Relaxed structures from a DFT study of SiH3SiH2SiH2 adsorbed on Ni-terminated δ-Ni2Si(100) (axes b < a < c) precovered with 2.9 CH2CHCH2 per nm²

They can include metastable forms and reference structures, such as a clean host or a free molecule. Learned potentials proposed many of the starting structures, and made any amorphous part.

A slab (C9H22Ni48Si27), relaxed in rev-vdW-DF2 with the first 32 atoms held:
106
Lattice="10.2355 0 0 -0.551 10.2207 0 0 0 25" pbc="T T F"
Ni 0.311 1.679 6
Ni 7.85 4.234 6
Ni 5.154 6.789 6
Ni 2.457 9.344 6
Ni 4.737 0.949 6.646
Ni 2.041 3.504 6.646
Ni 9.58 6.059 6.646
Ni 6.883 8.614 6.646
Si 9.008 0.055 6.872
Si 6.311 2.61 6.872
Si 3.615 5.165 6.872
Si 0.918 7.72 6.872
Si 2.542 1.332 7.232
Si -0.155 3.887 7.232
Si 7.384 6.443 7.232
Si 4.687 8.998 7.232
Ni 8.507 2.226 7.459
Ni 5.81 4.782 7.459
Ni 3.114 7.337 7.459
Ni 0.417 9.892 7.459
Ni 6.777 0.401 8.104
Ni 4.081 2.956 8.104
Ni 1.384 5.511 8.104
Ni 8.923 8.067 8.104
Ni 0.762 2.154 8.508
Ni 8.3 4.709 8.508
Ni 5.604 7.264 8.508
Ni 2.907 9.819 8.508
Ni 9.268 0.329 9.154
Ni 6.571 2.884 9.154
Ni 3.874 5.439 9.154
Ni 1.178 7.994 9.154
Si 5.002 1.228 9.324
Si 2.293 3.782 9.317
Si 9.82 6.317 9.292
Si 7.139 8.873 9.304
Si 8.762 2.475 9.72
Si 3.366 7.61 9.726
Si 6.042 5.024 9.805
Si 0.666 10.177 9.752
Ni 2.794 1.604 9.9
Ni 4.943 9.27 9.905
Ni 0.085 4.139 9.957
Ni 7.605 6.678 9.969
Ni 1.867 5.976 10.549
Ni 9.364 8.559 10.527
Ni 7.24 0.87 10.62
Ni 4.482 3.407 10.625
Ni 2.476 9.358 11.021
Ni 0.269 1.674 11.117
Ni 7.886 4.14 11.062
Ni 5.098 6.841 11.058
Ni 9.541 6.021 11.519
Ni 6.874 8.585 11.541
Ni 4.712 0.944 11.562
Ni 2.002 3.51 11.552
Si 0.903 7.698 11.819
Si 8.999 0.001 12.019
Si 6.276 2.536 12.047
Si 3.545 5.157 12.092
Si 2.514 1.345 12.192
Ni 5.756 4.733 12.244
Si 4.685 8.985 12.207
Si 9.994 3.847 12.297
Si 7.4 6.477 12.34
Ni 0.459 9.88 12.515
Ni 3.107 7.396 12.6
Ni 8.448 2.128 12.669
Ni 1.393 5.58 12.904
Ni 8.988 8.088 12.867
Ni 6.726 0.318 13.003
Ni 3.985 2.941 13.131
H 6.118 4.793 13.956
C 6.801 5.699 14.024
H 1.045 9.972 13.973
H 3.163 7.948 14.086
H 7.726 5.255 14.42
H 8.873 7.738 14.375
Si 0.22 4.673 14.522
Si 0.146 8.641 14.541
H 1.798 1.835 14.635
C 2.886 1.92 14.597
Si 1.833 6.986 14.588
C 8.132 1.669 14.665
H 5.194 7.04 14.675
H 3.413 0.987 14.822
C 6.191 0.027 14.947
C 7.558 0.354 14.872
H 9.19 1.738 14.95
H 7.544 2.528 15.009
C 6.171 6.642 14.977
H 7.713 9.745 14.978
C 3.429 3.159 15.063
H 5.434 0.779 15.162
H 5.514 2.584 15.238
C 4.793 3.393 15.154
H 2.751 3.996 15.236
H 5.37 9.229 15.223
H 9.362 5.351 15.283
H 0.691 3.585 15.442
H 5.125 4.371 15.502
H -0.27 9.303 15.825
H 2.451 6.634 15.916
C 6.709 7.007 16.148
H 7.676 6.621 16.481
H 6.199 7.701 16.818

A slab (C9H22Ni48Si27), relaxed in rev-vdW-DF2 with the first 32 atoms held:
106
Lattice="10.2355 0 0 -0.551 10.2207 0 0 0 25" pbc="T T F"
Ni 0.311 1.679 6
Ni 7.85 4.234 6
Ni 5.154 6.789 6
Ni 2.457 9.344 6
Ni 4.737 0.949 6.646
Ni 2.041 3.504 6.646
Ni 9.58 6.059 6.646
Ni 6.883 8.614 6.646
Si 9.008 0.055 6.872
Si 6.311 2.61 6.872
Si 3.615 5.165 6.872
Si 0.918 7.72 6.872
Si 2.542 1.332 7.232
Si -0.155 3.887 7.232
Si 7.384 6.443 7.232
Si 4.687 8.998 7.232
Ni 8.507 2.226 7.459
Ni 5.81 4.782 7.459
Ni 3.114 7.337 7.459
Ni 0.417 9.892 7.459
Ni 6.777 0.401 8.104
Ni 4.081 2.956 8.104
Ni 1.384 5.511 8.104
Ni 8.923 8.067 8.104
Ni 0.762 2.154 8.508
Ni 8.3 4.709 8.508
Ni 5.604 7.264 8.508
Ni 2.907 9.819 8.508
Ni 9.268 0.329 9.154
Ni 6.571 2.884 9.154
Ni 3.874 5.439 9.154
Ni 1.178 7.994 9.154
Si 5.002 1.228 9.323
Si 2.293 3.782 9.316
Si 9.82 6.316 9.291
Si 7.139 8.873 9.304
Si 8.761 2.475 9.72
Si 3.366 7.61 9.726
Si 6.042 5.024 9.805
Si 0.667 10.177 9.751
Ni 2.795 1.604 9.899
Ni 4.943 9.27 9.905
Ni 0.085 4.138 9.957
Ni 7.606 6.678 9.969
Ni 1.868 5.976 10.548
Ni 9.364 8.558 10.526
Ni 7.24 0.87 10.62
Ni 4.482 3.408 10.626
Ni 2.478 9.358 11.02
Ni 0.271 1.675 11.115
Ni 7.886 4.142 11.062
Ni 5.099 6.842 11.058
Ni 9.543 6.022 11.518
Ni 6.875 8.585 11.542
Ni 4.713 0.945 11.562
Ni 2.002 3.51 11.551
Si 0.905 7.699 11.818
Si 9 0.002 12.017
Si 6.277 2.537 12.047
Si 3.546 5.157 12.092
Si 2.515 1.347 12.191
Ni 5.757 4.733 12.245
Si 4.686 8.986 12.207
Si 9.995 3.848 12.296
Si 7.403 6.477 12.341
Ni 0.461 9.882 12.515
Ni 3.109 7.396 12.598
Ni 8.45 2.129 12.667
Ni 1.395 5.581 12.903
Ni 8.991 8.09 12.866
Ni 6.726 0.32 13.004
Ni 3.986 2.941 13.132
H 6.111 4.802 13.957
C 6.803 5.701 14.025
H 1.05 9.969 13.972
H 3.166 7.95 14.084
H 7.723 5.248 14.423
H 8.877 7.738 14.373
Si 0.223 4.672 14.521
Si 0.15 8.641 14.541
H 1.801 1.832 14.637
C 2.89 1.917 14.598
Si 1.837 6.986 14.587
C 8.138 1.671 14.664
H 5.207 7.057 14.676
H 3.418 0.984 14.817
C 6.199 0.028 14.949
C 7.566 0.356 14.871
H 9.197 1.742 14.945
H 7.55 2.53 15.01
C 6.179 6.648 14.978
H 7.721 9.747 14.974
C 3.434 3.155 15.064
H 5.441 0.777 15.169
H 5.517 2.574 15.234
C 4.798 3.386 15.153
H 2.755 3.992 15.24
H 5.382 9.229 15.226
H 9.366 5.35 15.285
H 0.696 3.584 15.439
H 5.134 4.361 15.504
H -0.268 9.302 15.826
H 2.456 6.633 15.915
C 6.72 7.005 16.152
H 7.681 6.607 16.486
H 6.215 7.702 16.823

A slab (C9H22Ni48Si27), relaxed in rev-vdW-DF2 with the first 32 atoms held:
106
Lattice="10.2355 0 0 -0.551 10.2207 0 0 0 25" pbc="T T F"
Ni 0.311 1.679 6
Ni 7.85 4.234 6
Ni 5.154 6.789 6
Ni 2.457 9.344 6
Ni 4.737 0.949 6.646
Ni 2.041 3.504 6.646
Ni 9.58 6.059 6.646
Ni 6.883 8.614 6.646
Si 9.008 0.055 6.872
Si 6.311 2.61 6.872
Si 3.615 5.165 6.872
Si 0.918 7.72 6.872
Si 2.542 1.332 7.232
Si -0.155 3.887 7.232
Si 7.384 6.443 7.232
Si 4.687 8.998 7.232
Ni 8.507 2.226 7.459
Ni 5.81 4.782 7.459
Ni 3.114 7.337 7.459
Ni 0.417 9.892 7.459
Ni 6.777 0.401 8.104
Ni 4.081 2.956 8.104
Ni 1.384 5.511 8.104
Ni 8.923 8.067 8.104
Ni 0.762 2.154 8.508
Ni 8.3 4.709 8.508
Ni 5.604 7.264 8.508
Ni 2.907 9.819 8.508
Ni 9.268 0.329 9.154
Ni 6.571 2.884 9.154
Ni 3.874 5.439 9.154
Ni 1.178 7.994 9.154
Si 5 1.232 9.339
Si 2.283 3.78 9.347
Si 7.145 8.882 9.288
Si 9.842 6.314 9.356
Si 6.046 5.043 9.727
Si 3.374 7.607 9.743
Si 0.685 10.169 9.718
Si 8.742 2.465 9.794
Ni 2.804 1.613 9.934
Ni 7.637 6.689 9.929
Ni 4.939 9.264 9.89
Ni 0.065 4.122 9.996
Ni 1.868 5.994 10.545
Ni 7.203 0.831 10.61
Ni 4.535 3.447 10.634
Ni 9.372 8.587 10.551
Ni 0.38 1.637 11.045
Ni 7.758 4.227 11.044
Ni 2.473 9.376 11.044
Ni 5.126 6.741 11.074
Ni 6.856 8.56 11.508
Ni 4.744 0.928 11.583
Ni 1.993 3.511 11.612
Ni 9.503 5.922 11.617
Si 0.9 7.722 11.799
Si 3.556 5.135 12.032
Si 6.253 2.548 12.08
Si 8.438 10.173 12.053
Si 2.539 1.335 12.239
Ni 8.476 2.138 12.233
Si 7.299 6.389 12.225
Si 4.697 8.968 12.174
Si -0.139 3.827 12.389
Ni 3.129 7.349 12.502
Ni 5.757 4.733 12.585
Ni 0.467 9.861 12.587
Ni 8.871 7.982 12.846
Ni 1.354 5.63 12.94
Ni 4.026 2.939 13.025
Ni 6.785 0.248 13.103
H 0.627 0.119 14.002
H 8.687 2.175 13.992
Si 9.76 6.307 14.018
H 3.478 7.721 13.984
C 9.336 3.105 14.075
H 9.189 7.82 14.399
H 8.653 3.859 14.485
Si 1.957 7.157 14.544
H 0.987 2.121 14.625
C 5.662 4.563 14.61
C 5.085 9.775 14.691
C 4.322 4.054 14.824
H 4.044 10.087 14.774
H 6.481 3.899 14.915
H 3.532 4.809 14.897
H 5.814 5.6 14.935
H 5.264 8.709 14.862
H 7.665 9.183 14.939
Si 1.063 9.318 14.886
C 7.994 0.029 14.973
C 3.931 2.721 15.039
C 0.202 2.775 15.019
C 6.672 0.456 15.088
H 8.825 0.68 15.247
H 9.052 5.64 15.152
H 4.662 1.964 15.319
H 2.658 0.047 15.404
H 6.458 1.488 15.374
H 2.918 2.538 15.394
H 2.505 6.612 15.84
H 0.033 9.264 15.979
C 0.3 3.238 16.272
H 9.781 3.901 16.701
H 1.144 2.971 16.91

A slab (C9H22Ni48Si27), relaxed in rev-vdW-DF2 with the first 32 atoms held:
106
Lattice="10.2355 0 0 -0.551 10.2207 0 0 0 25" pbc="T T F"
Ni 0.311 1.679 6
Ni 7.85 4.234 6
Ni 5.154 6.789 6
Ni 2.457 9.344 6
Ni 4.737 0.949 6.646
Ni 2.041 3.504 6.646
Ni 9.58 6.059 6.646
Ni 6.883 8.614 6.646
Si 9.008 0.055 6.872
Si 6.311 2.61 6.872
Si 3.615 5.165 6.872
Si 0.918 7.72 6.872
Si 2.542 1.332 7.232
Si -0.155 3.887 7.232
Si 7.384 6.443 7.232
Si 4.687 8.998 7.232
Ni 8.507 2.226 7.459
Ni 5.81 4.782 7.459
Ni 3.114 7.337 7.459
Ni 0.417 9.892 7.459
Ni 6.777 0.401 8.104
Ni 4.081 2.956 8.104
Ni 1.384 5.511 8.104
Ni 8.923 8.067 8.104
Ni 0.762 2.154 8.508
Ni 8.3 4.709 8.508
Ni 5.604 7.264 8.508
Ni 2.907 9.819 8.508
Ni 9.268 0.329 9.154
Ni 6.571 2.884 9.154
Ni 3.874 5.439 9.154
Ni 1.178 7.994 9.154
Si 4.998 1.228 9.312
Si 2.283 3.782 9.304
Si 7.144 8.879 9.289
Si 9.845 6.317 9.397
Si 8.752 2.481 9.734
Si 3.371 7.608 9.739
Si 0.662 10.182 9.735
Si 6.067 5.029 9.756
Ni 2.787 1.61 9.905
Ni 7.641 6.681 9.948
Ni 4.943 9.267 9.881
Ni 0.077 4.123 10.005
Ni 1.86 5.987 10.535
Ni 7.24 0.878 10.618
Ni 4.526 3.436 10.605
Ni 9.356 8.597 10.56
Ni 2.443 9.365 11.026
Ni 0.248 1.659 11.104
Ni 7.796 4.103 11.113
Ni 5.119 6.751 11.065
Ni 4.694 0.913 11.525
Ni 2.036 3.508 11.55
Ni 6.842 8.586 11.5
Ni 9.457 5.851 11.679
Si 0.858 7.7 11.787
Si 6.218 2.517 12.048
Si 3.559 5.133 12.029
Si 8.408 10.204 12.065
Si 2.509 1.327 12.206
Si 7.262 6.405 12.229
Si 4.65 8.945 12.16
Si -0.081 3.711 12.431
Ni 5.741 4.727 12.544
Ni 3.098 7.344 12.48
Ni 8.356 2.097 12.635
Ni 0.449 9.848 12.567
Ni 1.347 5.634 12.908
Ni 8.824 8.01 12.855
Ni 6.614 0.218 13.017
Ni 4.02 2.913 12.993
H 0.741 0.173 13.99
Si 9.707 6.316 13.99
H 3.471 7.664 13.964
H 0.7 2.305 14.375
C 0.023 3.171 14.358
H 9.06 7.806 14.415
C 8.844 2.805 14.539
Si 1.928 7.114 14.529
C 8.384 1.488 14.645
C 5.462 4.735 14.557
H 4.781 5.572 14.747
H 4.196 9.408 14.73
C 5.21 9.825 14.741
H 9.101 0.681 14.809
C 4.931 3.417 14.841
H 8.148 3.619 14.762
H 6.471 4.927 14.942
Si 1.08 9.294 14.872
C 3.572 3.079 14.973
H 0.387 3.949 15.039
H 5.669 0.638 15.118
H 7.404 1.338 15.091
H 5.67 2.64 15.061
H 2.826 3.872 15.073
H 9.027 5.561 15.089
H 3.307 2.113 15.409
H 2.181 10.19 15.364
C 6.136 8.985 15.514
H 7.168 9.332 15.622
H 2.477 6.55 15.816
H 0.053 9.279 15.97
H 4.789 7.426 16.059
C 5.807 7.82 16.101
H 6.542 7.238 16.66

A slab (C9H15Ni48Si24), relaxed in rev-vdW-DF2 with the first 32 atoms held:
96
Lattice="10.2355 0 0 -0.551 10.2207 0 0 0 25" pbc="T T F"
Ni 0.311 1.679 6
Ni 7.85 4.234 6
Ni 5.154 6.789 6
Ni 2.457 9.344 6
Ni 4.737 0.949 6.646
Ni 2.041 3.504 6.646
Ni 9.58 6.059 6.646
Ni 6.883 8.614 6.646
Si 9.008 0.055 6.872
Si 6.311 2.61 6.872
Si 3.615 5.165 6.872
Si 0.918 7.72 6.872
Si 2.542 1.332 7.232
Si -0.155 3.887 7.232
Si 7.384 6.443 7.232
Si 4.687 8.998 7.232
Ni 8.507 2.226 7.459
Ni 5.81 4.782 7.459
Ni 3.114 7.337 7.459
Ni 0.417 9.892 7.459
Ni 6.777 0.401 8.104
Ni 4.081 2.956 8.104
Ni 1.384 5.511 8.104
Ni 8.923 8.067 8.104
Ni 0.762 2.154 8.508
Ni 8.3 4.709 8.508
Ni 5.604 7.264 8.508
Ni 2.907 9.819 8.508
Ni 9.268 0.329 9.154
Ni 6.571 2.884 9.154
Ni 3.874 5.439 9.154
Ni 1.178 7.994 9.154
Si 4.998 1.218 9.316
Si 2.285 3.781 9.294
Si 9.826 6.329 9.321
Si 7.148 8.872 9.332
Si 8.744 2.487 9.74
Si 6.036 5.02 9.794
Si 3.366 7.599 9.774
Si 0.649 10.135 9.783
Ni 2.774 1.579 9.872
Ni 0.074 4.143 9.918
Ni 4.951 9.267 9.922
Ni 7.617 6.681 9.957
Ni 1.788 5.992 10.505
Ni 7.26 0.865 10.619
Ni 4.442 3.374 10.562
Ni 9.372 8.483 10.566
Ni 2.548 9.413 11.041
Ni 0.28 1.74 11.054
Ni 7.875 4.219 11.075
Ni 5.216 6.842 11.072
Ni 2.002 3.478 11.512
Ni 4.757 0.961 11.557
Ni 9.529 6.061 11.561
Ni 6.911 8.578 11.574
Si 9.003 0.017 12.025
Si 6.293 2.558 12.018
Si 3.516 5.145 12.034
Si 2.563 1.35 12.172
Si -0.192 3.902 12.248
Ni 5.716 4.712 12.191
Ni 3.106 7.352 12.237
Si 0.877 7.666 12.179
Ni 0.463 9.911 12.194
Si 4.731 9.003 12.252
Si 7.348 6.375 12.359
Ni 8.495 2.207 12.545
Ni 1.359 5.487 12.821
Ni 6.781 0.383 13.012
Ni 8.988 8.158 12.954
Ni 4.009 2.971 13.056
C 7.418 6.318 14.342
C 8.367 2.214 14.566
H 8.009 5.429 14.609
H 2.017 1.753 14.745
C 3.074 2.029 14.686
C 8.073 7.601 14.72
C 7.878 0.872 14.806
H 7.698 3.038 14.842
C 4.748 3.85 14.841
H 6.402 6.245 14.752
H 8.66 0.114 14.913
H 3.768 1.227 14.945
H 9.401 2.385 14.889
C 3.415 3.391 14.915
C 9.438 7.776 14.937
C 6.543 0.468 15.018
H 2.606 4.128 14.968
H 4.928 4.918 14.964
H -0.13 6.912 14.994
H 7.391 8.419 14.958
H 5.579 3.199 15.111
H 5.784 1.217 15.248
H -0.425 8.694 15.398
H 5.798 9.701 15.444
